DFT results

Compound; Theory; Remark; 0 K thermochemical threshold energy [eV]
gas-phase electron–ScCl₃(C₂H₄) collision process yielding the ScCl₂(C₂H₄)⁺ fragment ion, a neutral Cl atom and 2 free electrons; ωB97M-V//ωB97X-D3(BJ); not checked against measurements; 11.64